Calculated properties

Calculations on the wet-etch step in which aqueous HF2⁻ breaks the Si-O bond of the SiO2 cluster model Si(OSiH3)(OH)2-OSiH3 (4 additional explicit water molecules, 1 M etchant, associative mechanism) with r2SCAN-D4/SMD//B3LYP-D4 (remark: this method missed its lab check) yield a Gibbs energy of the product complex relative to the separated reactants (25 °C) of 6.8 kJ/mol.
Calculations on the reaction Ge(OH)2F-GeH3 + H2O (Ge-Ge cleavage, aqueous, Ge cluster model) (3 additional explicit water molecules, pure water, associative mechanism) with ωB97M-V/C-PCM//B3LYP-D4 (remark: this method missed its lab check; a structure keeps a stray imaginary mode) yield a Gibbs energy of the product complex relative to the separated reactants (25 °C) of 29.4 kJ/mol.
Calculations on Si–N bond cleavage by HF2⁻ at SiF2-NH in the SiF2NH(SiH2NH) ring (silicon nitride cluster model) in aqueous solution (3 additional explicit water molecules, 1 M etchant, associative mechanism) with ωB97M-V/C-PCM//B3LYP-D4 (remark: this method missed its lab check) yield a Gibbs energy of the product complex relative to the separated reactants (25 °C) of -153.6 kJ/mol.
Calculations on the O–O-preserving pathway for Ta–N cleavage by H2O2(aq) in a TaO(OH)2-NHTaO(OH)2 cluster representing the oxidized surface of tantalum nitride (3 additional explicit waters, etchant concentration 1 mol/L, via initial coordination of the entering group to the metal) with LC-ωPBE-D3(BJ)/SMD//B3LYP-D4 (remark: this method missed its lab check; includes the metal's uptake of water; the metal may hold too few waters; forms with a further bridge, which can be much lower, were left out) yield a Gibbs energy of the product complex relative to the separated reactants (25 °C) of -199.4 kJ/mol.
Calculations on Si-Si cleavage by OH⁻(aq) in silicon modeled as the SiH3-SiH3 cluster (6 additional explicit water molecules, 1 M etchant, associative mechanism) with LC-ωPBE-D3(BJ)/SMD//B3LYP-D4 (remark: this method missed its lab check) yield a Gibbs energy of the product complex relative to the separated reactants (25 °C) of -69.2 kJ/mol.
With LC-ωPBE-D3(BJ)/SMD//B3LYP-D4, we obtain for the etch reaction of SiF3-SiH3 with NH4⁺/F⁻ (silicon cluster model, Si-Si bond breaking, aqueous) (reactants plus 3 explicit H2O, preformed etchant complex conc. 1 M, associative mechanism) (remark: this method missed its lab check) a Gibbs energy of the product complex relative to the separated reactants (25 °C) of -118.0 kJ/mol.
With ωB97M-V/SMD//B3LYP-D4, we obtain for the wet-etch step in which aqueous OH⁻ breaks the Si-Ge bond of the SiGe cluster model SiF3-Ge(SiH3)3 (3 additional explicit water molecules, 1 M etchant, associative mechanism) (remark: this method missed its lab check) a Gibbs energy of the product complex relative to the separated reactants (25 °C) of -155.7 kJ/mol.
With DLPNO-CCSD(T)/CBS//B3LYP-D4 plus ωB97M-V/SMD solvation, we obtain for hydrolytic cleavage of the silicon–oxygen bond of the SiO2 model compound Si(OH)2F-OSiH3 by H2O in an aqueous medium (2 additional explicit water molecules, pure water, associative mechanism) (remark: this method missed its lab check) a Gibbs energy of the product complex relative to the separated reactants (25 °C) of 27.7 kJ/mol.